First-principles data

amorphous indium-gallium oxide (1:2 In:Ga), Ga atom (neighbours O at 1.85, 1.89 and 1.94 Å; H at 1.56 Å; nearest metal In at 3.02 Å; 1.56 Å from the defect) at an O vacancy holding one H (charge +1; as H on metal; the missing O was bonded to 3 Ga; nearest metals Ga at 1.6 Å, Ga at 2.8 Å, Ga at 2.9 Å, In at 3.1 Å and Ga at 3.5 Å); LAK on r2SCAN geometries (remark: such values missed their lab check; a learned potential made the glass); quadrupole interaction constant C_Q of the ⁷¹Ga nucleus: 29.9 MHz; quadrupole asymmetry parameter η: 0.73
amorphous indium-gallium oxide (3:1 In:Ga), Ga atom (with a share of the trapped electrons; neighbours O at 1.85, 1.88 and 1.95 Å; nearest metal In at 2.96 Å; 3.04 Å from the defect) at interstitial H (charge -1; as a hydroxyl; nearest metals Ga at 2.3 Å, In at 2.6 Å, In at 2.8 Å, Ga at 3.0 Å and In at 3.3 Å); LAK on r2SCAN geometries (remark: such values missed their lab check; a learned potential made the glass; the structure isn't a minimum in HSE06; it may ionize in a larger cell; metals trap two of the electrons, and in HSE06 such forms are almost never as stable as charge +1; includes a lasting rearrangement of the glass); quadrupole interaction constant C_Q of the ⁷¹Ga nucleus: 14.3 MHz; quadrupole asymmetry parameter η: 0.68
amorphous In-Ga-Zn oxide (In:Ga:Zn = 1:2:1), Ga atom (bonded to 5 O at 1.85 to 2.14 Å), defect-free, quenched sample 6; LAK on r2SCAN geometries (remark: such values missed their lab check; a learned potential made the glass); quadrupole interaction constant C_Q of the ⁷¹Ga nucleus: 17.3 MHz
non-crystalline Ga2O3, Ga atom (bonded to 5 O; 3.98 Å from the defect) at an O vacancy holding one H (charge +1; as H on metal; the missing O was bonded to 3 Ga; nearest metals Ga at 1.8 Å, Ga at 2.2 Å, Ga at 2.3 Å, Ga at 3.1 Å and Ga at 3.6 Å); LAK on r2SCAN geometries (remark: such values missed their lab check; a learned potential made the glass; the sign means little, as η is near 1); quadrupole interaction constant C_Q of the ⁷¹Ga nucleus: 12.5 MHz
amorphous In-Ga-Zn-O (In:Ga:Zn = 1:3:2), Ga atom (bonded to 4 O; 3.49 Å from the defect) at an O vacancy holding one H (charge -1; as H on metal; the missing O was bonded to 2 Ga and 1 Zn; nearest metals Ga at 1.5 Å, Ga at 1.7 Å, Zn at 2.3 Å, Ga at 3.2 Å and Ga at 3.3 Å); HSE06 on r2SCAN geometries (remark: such values missed their lab check; a learned potential made the glass; metals trap two of the electrons, and in HSE06 such forms are almost never as stable as charge +1); quadrupole interaction constant C_Q of the ⁷¹Ga nucleus: -16.8 MHz
amorphous gallium-zinc oxide (5:1 Ga:Zn), Ga atom (bonded to 4 O; 3.74 Å from the defect) at interstitial H (charge -1; as H on metal; nearest metals Zn at 1.7 Å, Ga at 1.7 Å, Zn at 2.8 Å, Ga at 3.1 Å and Ga at 3.1 Å); r²SCAN (remark: such values missed their lab check; a learned potential made the glass; usually not the lowest form at this charge); quadrupole interaction constant C_Q of the ⁷¹Ga nucleus: 9.8 MHz; quadrupole asymmetry parameter η: 0.74
amorphous gallium-zinc oxide (2:1 Ga:Zn), Ga atom (bonded to 4 O; 3.99 Å from the defect) at interstitial H (charge -1; as H on metal; nearest metals Ga at 1.6 Å, Ga at 2.5 Å, Ga at 2.9 Å, Ga at 3.0 Å and Ga at 3.2 Å); LAK on r2SCAN geometries (remark: such values missed their lab check; a learned potential made the glass; usually not the lowest form at this charge); quadrupole interaction constant C_Q of the ⁷¹Ga nucleus: 13.6 MHz
amorphous In-Ga-Zn-O (In:Ga:Zn = 2:1:1), Ga atom (bonded to 4 O; to 5 O without the defect; 2.67 Å from the defect) at interstitial H (charge -1; as a hydroxyl; nearest metals Ga at 2.4 Å, In at 2.5 Å, Ga at 2.7 Å, Zn at 2.7 Å and In at 2.7 Å); LAK on r2SCAN geometries (remark: such values missed their lab check; a learned potential made the glass; metals trap two of the electrons, and in HSE06 such forms are almost never as stable as charge +1; includes a lasting rearrangement of the glass); quadrupole interaction constant C_Q of the ⁷¹Ga nucleus: 10.2 MHz
amorphous indium-gallium oxide (1:1 In:Ga), Ga atom (bonded to 4 O; 3.90 Å from the defect) at an O vacancy holding one H (charge +1; as H on metal; the missing O was bonded to 1 In and 2 Ga; nearest metals Ga at 1.6 Å, In at 2.1 Å, Ga at 2.1 Å, In at 3.5 Å and Ga at 3.7 Å); LAK on r2SCAN geometries (remark: such values missed their lab check; a learned potential made the glass); quadrupole interaction constant C_Q of the ⁷¹Ga nucleus: -12.4 MHz
amorphous In-Ga-Zn-O (In:Ga:Zn = 2:3:1), Ga atom (bonded to 4 O and 1 H; to 4 O without the defect; 2.04 Å from the defect) at interstitial H (charge -1; as H on metal; nearest metals Zn at 1.7 Å, Ga at 2.0 Å, In at 2.2 Å, In at 2.3 Å and Zn at 2.9 Å); HSE06 on r2SCAN geometries (remark: such values missed their lab check; a learned potential made the glass; usually not the lowest form at this charge); quadrupole interaction constant C_Q of the ⁷¹Ga nucleus: 14.1 MHz
amorphous gallium-zinc oxide (1:5 Ga:Zn), Ga atom (bonded to 4 O; 3.19 Å from the defect) at an O vacancy (charge 0; the missing O was bonded to 1 Ga and 3 Zn; nearest metals Ga at 1.6 Å, Zn at 1.7 Å, Zn at 2.6 Å, Zn at 2.8 Å and Ga at 3.2 Å); HSE06 on r2SCAN geometries (remark: such values missed their lab check; a learned potential made the glass); quadrupole interaction constant C_Q of the ⁷¹Ga nucleus: 22.1 MHz
amorphous In-Ga-Zn-O (In:Ga:Zn = 1:4:1), Ga atom (bonded to 4 O; to 5 O without the defect; 3.70 Å from the defect) at an O vacancy holding one H (charge -1; as H on metal; the missing O was bonded to 3 Ga; nearest metals Ga at 1.5 Å, Ga at 2.1 Å, Ga at 2.4 Å, Ga at 3.7 Å and Ga at 3.8 Å); r²SCAN (remark: such values missed their lab check; a learned potential made the glass; metals trap two of the electrons, and in HSE06 such forms are almost never as stable as charge +1; the sign means little, as η is near 1); quadrupole interaction constant C_Q of the ⁷¹Ga nucleus: 18.6 MHz; quadrupole asymmetry parameter η: 0.98
amorphous In-Ga-Zn-O (In:Ga:Zn = 3:1:2), Ga atom (bonded to 4 O; 2.25 Å from the defect) at interstitial H (charge -1; as a hydroxyl; nearest metals Ga at 2.3 Å, In at 2.6 Å, In at 2.8 Å, In at 2.8 Å and Ga at 3.0 Å); LAK on r2SCAN geometries (remark: such values missed their lab check; a learned potential made the glass; it may ionize in a larger cell; metals trap two of the electrons, and in HSE06 such forms are almost never as stable as charge +1); quadrupole interaction constant C_Q of the ⁷¹Ga nucleus: -16.4 MHz
amorphous indium-gallium oxide (1:5 In:Ga), Ga atom (bonded to 4 O; 4.00 Å from the defect) at an O vacancy with one H 2.8 Å away (charge -1; as H on metal; the missing O was bonded to 3 Ga; the metals nearest to the vacant site are Ga at 1.5 Å, Ga at 1.7 Å, Ga at 2.2 Å, Ga at 3.2 Å and Ga at 3.3 Å); LAK on r2SCAN geometries (remark: such values missed their lab check; a learned potential made the glass; metals trap two of the electrons, and in HSE06 such forms are almost never as stable as charge +1); quadrupole interaction constant C_Q of the ⁷¹Ga nucleus: 29.4 MHz
amorphous gallium-zinc oxide (1:2 Ga:Zn), Ga atom (neighbours O at 1.83, 1.85, 1.87 and 1.92 Å; nearest metal Ga at 3.13 Å; 2.21 Å from the defect) at interstitial H (charge +1; as a hydroxyl; nearest metals Ga at 2.2 Å, Ga at 2.4 Å, Zn at 2.5 Å, Zn at 2.7 Å and Zn at 2.9 Å); HSE06 on r2SCAN geometries (remark: such values missed their lab check; a learned potential made the glass); quadrupole interaction constant C_Q of the ⁷¹Ga nucleus: 17.9 MHz; quadrupole asymmetry parameter η: 0.60
amorphous In-Ga-Zn-O (In:Ga:Zn = 3:2:1), Ga atom (bonded to 4 O; 3.26 Å from the defect) at an O vacancy with two H 2.1 and 4.1 Å away (charge +2; as one H on metal and a hydroxyl; the missing O was bonded to 1 In and 2 Ga; the metals nearest to the vacant site are Ga at 2.4 Å, In at 2.5 Å, Ga at 2.6 Å, In at 3.2 Å and In at 3.3 Å); r²SCAN (remark: such values missed their lab check; a learned potential made the glass); quadrupole interaction constant C_Q of the ⁷¹Ga nucleus: -16.0 MHz; quadrupole asymmetry parameter η: 0.57